[r2SCAN+rVV10] vanadium- and nitrogen-doped Hf₀.₅Zr₀.₅O₂ in the nonpolar Pbcn o-phase (6.25% of cation sites and 3.12% of anion sites, respectively), no applied stress, one SQS realization with cell contents Hf₁₅Zr₁₅V₂O₆₂N₂: O effective coordination number = 2.9, mean bond distance of O to its bonded neighbours = 2.075 Å, N effective coordination number = 1.0, mean bond distance of N to its bonded neighbours = 1.664 Å
[scalar-relativistic r2SCAN] pair of neutral Kr and Pt atoms in vacuum, lowest-energy state found, with respect to the isolated atoms (remark: not checked against measurements; lacks spin-orbit coupling, which matters here): interaction energy at a separation of 1.1 Å = 143.5 eV, interaction energy at a separation of 1.2 Å = 90.57 eV, interaction energy at a separation of 1.3 Å = 57.48 eV, interaction energy at a separation of 1.4 Å = 36.38 eV, interaction energy at a separation of 1.5 Å = 22.76 eV, interaction energy at a separation of 1.6 Å = 13.94 eV
[transition-state theory on rev-vdW-DF2//r2SCAN+rVV10] clean Cu(111) surface, reaction HfCp(NMe2)3 → Hf(C5H5)(NMe2)2* + NMe2* (HfCp(NMe2)3 = (cyclopentadienyl)tris(dimethylamido)hafnium) at a full inhibitor layer of benzenethiol (bound by PhSH → C6H5S* + ½ H2; 5.4 per nm²), less one molecule per cell,, 1.48 nm² periodic slab, gas held at 10 Pa (remark: not checked against measurements; a surface atom is drawn up, over an unknown barrier; from a constrained structure, not a true saddle; the final products' energy is unknown; the inhibitors move aside, over an unknown barrier; with estimated vibrations): log10 of the net rate per site in s⁻¹ at 150 °C, ignoring competing reactions = -42.4, log10 of the net rate per site in s⁻¹ at 250 °C, ignoring competing reactions = -35.4, log10 of the net rate per site in s⁻¹ at 350 °C, ignoring competing reactions = -30.6
[r2SCAN-D4//ωB97X-D3(BJ)] the gas-phase dissociative ionization e⁻ + AlMe2(NiPr2) → AlMe2 + NiPr2⁺ (rearranged) + 2 e⁻ (remark: not checked against measurements): 0 K thermochemical threshold energy = 8.93 eV
[r2SCAN+rVV10] amorphous Ta₂O₅ with 4.7 OH per 100 Å² of surface, reaction HfCpCl3 → Hf(C5H5)Cl2* + Cl* (HfCpCl3 = trichloro(cyclopentadienyl)hafnium), 1.27 nm² supercell (remark: not checked against measurements; one patch of a glass that a learned potential made; the slab has a lower form): ΔE, separated reactants → adsorbed products = -1.68 eV
[HSE06 + Boltzmann transport with a constant mean free path] A15 IrV₃, r2SCAN-relaxed structure (remark: the same calculation in r2SCAN missed its lab check; the mean Hall coefficient's sign depends on the scattering that is assumed): ordinary low-field Hall coefficient R_H at 295 K (negative for electrons) = -1.16 ×10⁻¹⁰ m³/C
[CCSD(T)//PBE0-D3(BJ)] gas-phase reaction AlMe2Cl → AlMe2 + Cl (remark: not checked against measurements): bond strength as the dissociation enthalpy at T = 298 K = 509.1 kJ/mol
[rev-vdW-DF2] *SiCl₂OCH(CH₂N(CH₃)₂)(CH₃) dissociation to *dmap + *SiCl₂ on the Ni termination of δ-Ni₂Si(100) (unit cell with b < a < c), dmap: 1-dimethylamino-2-propoxide (remark: the barrier may be too low, as DFT didn't follow the whole path): O-Si bond length in the transition state (breaking bond) = 2.37 Å, imaginary frequency of the transition state (magnitude, rigid slab) = 139 cm-1, transition-state net Bader charge of the adsorbate = -0.43 e, ZPE correction to E_a,fwd = -0.02 eV